Computed values

Cs₂BaZrS₄ (P3̄m1) | PW91 | electronic density of states near the Fermi level (within about 0.2 eV): 1.037 states/eV per atom
BiTeCl, free-standing 2D crystal, uniaxial ε = +0.8% along the shortest lattice translation | HSE06+D3(BJ) (remark: doubtful) | E_vac − E_CBM: 3.90 eV
Cd2SeTe (P3m1), at 8 GPa | PBE+D3(BJ) | volume: 27.4 Å³ per atom
Pb₄SSe₃ (P4/mmm) | GGA-PBEsol (remark: doubtful: the gap is so narrow that the bands may be crossed or inverted) | calculated energy band gap: 0.06 eV